gaseous Zn(O2CH), name: (formato)zinc / binary-encounter-Bethe (BEB) theory on G0W0 levels//ωB97X-D3(BJ) (remark: not checked against measurements) / peak position of the electron-impact ionization cross section: 98 eV